1. monoclinic Ag<sub>2</sub>CO<sub>3</sub>, ε = -2.4% along [010], all other strain components zero: GGA-PBEsol calculated lowest direct band-gap energy E<sub>dir</sub> 1.157 eV
2. LiNa<sub>2</sub>CuSe<sub>2</sub> (P-6m2), (0001) biaxial strain, ε = -1%: PBEsol0 calculated lowest direct band-gap energy E<sub>dir</sub> 2.158 eV
3. antifluorite Li<sub>2</sub>O, (111) biaxial strain, ε = -0.8%: PW91 calculated lowest direct band-gap energy E<sub>dir</sub> 5.479 eV
4. Ca4PBiO (I4mm), +0.5% biaxial strain in the (100) plane: HSE06@PBE calculated lowest direct band-gap energy E<sub>dir</sub> 2.041 eV